- 5-cation-layer α-Ga2O3(11-20) slab (corundum, R-3c) in vacuum, 5.0 x 5.0 x 13.4 Å reference cell for hkl, uncovered surfaces: r²SCAN+rVV10 (remark: not checked against measurements) tensile surface stress along the 5.33 Å in-plane lattice vector (compression negative) 1.37 N/m, surface stress ⊥ 5.33 Å cell edge (+ tensile, − compressive) 3.83 N/m, absolute in-plane shear surface stress parallel to the 5.33 Å cell edge 1.19 N/m